Simulation summary

Calculations on the 12 O atoms (those within 4 Å of the defect) at an O vacancy (charge 0; the missing O was bonded to 3 In; nearest metals In at 1.8 Å, In at 1.8 Å, In at 2.5 Å, In at 3.4 Å and In at 3.7 Å) in amorphous In2O3 with r²SCAN (remark: not checked against measurements; a learned potential made the glass) yield a mean initial-state O 1s core-level shift (CLS) in binding energy vs. the same atoms without the defect of 0.05 eV.
Calculations on the 12 O atoms (those within 4 Å of the defect) at an O vacancy holding one H (charge -1; as H on metal; the missing O was bonded to 2 In, 1 Ga and 1 Zn; nearest metals Zn at 1.8 Å, Ga at 1.9 Å, In at 2.0 Å, In at 2.6 Å and In at 3.8 Å) in reduced-density amorphous InGaZnO4 (ρ = 5.24 g cm⁻³) with r²SCAN (remark: not checked against measurements; a learned potential made the glass; it may ionize in a larger cell; metals trap two of the electrons, and in HSE06 such forms are almost never as stable as charge +1; without the cell's charged background, about 0.2 eV higher per unit of positive charge) yield a mean initial-state O 1s core-level shift (CLS) in binding energy vs. the same atoms without the defect of -0.10 eV.
Calculations on the 13 O atoms (those within 4 Å of the defect) at an O vacancy holding one H (charge +1; as H on metal; the missing O was bonded to 2 In and 2 Zn; nearest metals Zn at 1.9 Å, In at 2.1 Å, In at 2.5 Å, Zn at 3.0 Å and Ga at 3.4 Å) in amorphous 1:1:2 indium-gallium-zinc oxide with r²SCAN (remark: not checked against measurements; a learned potential made the glass; without the cell's charged background, about 0.2 eV higher per unit of positive charge) yield a mean initial-state O 1s core-level shift (CLS) in binding energy vs. the same atoms without the defect of 0.13 eV.
With r²SCAN, we obtain for the 12 non-hydroxyl O atoms (those within 4 Å of the defect) at interstitial H (charge +1; as a hydroxyl; nearest metals Zn at 2.2 Å, Ga at 2.4 Å, In at 2.5 Å, In at 2.8 Å and In at 2.9 Å) in amorphous 5:1:3 indium-gallium-zinc oxide (remark: not checked against measurements; a learned potential made the glass; without the cell's charged background, about 0.2 eV higher per unit of positive charge) a mean initial-state O 1s core-level shift (CLS) in binding energy vs. the same atoms without the defect of 0.05 eV.